Computed values

Bi₂Sb₄SeTe₈ (space group Cm), +1.2% (001) biaxial strain
functional: HSE06+D3
theoretical minimum direct band gap: 0.552 eV
strain energy Es: 2.217 meV per atom
⟨σ∥⟩ (tension positive): 0.881 GPa

C₆H₁₀Cl₄N₄Ni (space group P1̄), cell parameters taken from C₆H₁₀Cl₄N₄Pt
functional: HSE06+D3(BJ)
theoretical minimum direct band gap: 3.793 eV

KBaAs (space group P-62m)
functional: LDA
theoretical minimum direct band gap: 0.446 eV

AlBN₂ (space group P4̄m2), +3% (110) biaxial strain
functional: GW (G0W0@PBE)
theoretical minimum direct band gap: 4.549 eV